Simulation summary

Formula & Case & Method & Vibrational zero-point energy [kJ mol⁻¹] & As coordination number \\
\hline
AsO$_{2}$(C$_{6}$H$_{4}$O$_{2}$)³⁻ (aq) & trigonal pyramidal, singlet, ligand bound by 1 phenolic O; ligand, in any protonation state: catecholate & B3LYP-D4/C-PCM with no outer waters & 235.5 & 3 \\